Simulation summary

1. the aqueous cleavage of the Si-O bond of Si(OH)3-OB(OH)2 (a cluster model of borosilicate glass) by two HF, 3 further explicit waters, etchant at 1 mol/L, its parts already together, associative path: ωB97M-V/SMD//B3LYP-D4 (remark: this method missed its lab check) gas-phase electronic term ΔE‡_gas of the Gibbs energy of activation at 25 °C -9.5 kJ/mol, implicit-solvent correction to the activation free energy at 25 °C -3.7 kJ/mol, contribution of the zero-point energy change to the free energy of activation at 25 °C 11.9 kJ/mol, thermal contribution to the activation enthalpy (excluding zero-point energy) at 25 °C -4.9 kJ/mol, entropic component of the activation free energy (−TΔS, 25 °C) 64.4 kJ/mol
2. OH⁻-induced splitting of the Si–N bond of the water-solvated silicon nitride cluster Si(OH)3-NH2, 2 further explicit waters, etchant at 1 mol/L, associative path: ωB97M-V/SMD//B3LYP-D4 (remark: this method missed its lab check; ωB97M-V's Si-N barriers are far below those from measured etch rates) gas-phase electronic term ΔE‡_gas of the Gibbs energy of activation at 25 °C 23.3 kJ/mol, implicit-solvent correction to the activation free energy at 25 °C 27.2 kJ/mol, contribution of the zero-point energy change to the free energy of activation at 25 °C -7.0 kJ/mol, thermal contribution to the activation enthalpy (excluding zero-point energy) at 25 °C -0.7 kJ/mol, entropic component of the activation free energy (−TΔS, 25 °C) 1.5 kJ/mol
3. Si-Ge bond breaking by H2O, with assistance from NH3, in the water-solvated SiH3-GeH3 cluster model of SiGe, 3 further explicit waters, etchant at 1 mol/L, direct path with no adduct: ωB97M-V/SMD//B3LYP-D4 (remark: this method missed its lab check; ωB97M-V's barriers for Ge and SiGe are far above those from measured etch rates) gas-phase electronic term ΔE‡_gas of the Gibbs energy of activation at 25 °C 38.1 kJ/mol, implicit-solvent correction to the activation free energy at 25 °C -1.0 kJ/mol, contribution of the zero-point energy change to the free energy of activation at 25 °C -7.2 kJ/mol, thermal contribution to the activation enthalpy (excluding zero-point energy) at 25 °C 4.2 kJ/mol, entropic component of the activation free energy (−TΔS, 25 °C) 37.5 kJ/mol
4. Si–H oxidation in SiH(SiH3)2–H (Si cluster model) by H2O2(aq), 4 further explicit waters, etchant at 1 mol/L, multistep oxidation: ωB97M-V/SMD//B3LYP-D4 (remark: this method missed its lab check) gas-phase electronic term ΔE‡_gas of the Gibbs energy of activation at 25 °C 108.7 kJ/mol, implicit-solvent correction to the activation free energy at 25 °C -8.3 kJ/mol, contribution of the zero-point energy change to the free energy of activation at 25 °C -3.8 kJ/mol, thermal contribution to the activation enthalpy (excluding zero-point energy) at 25 °C 0.8 kJ/mol, entropic component of the activation free energy (−TΔS, 25 °C) 47.6 kJ/mol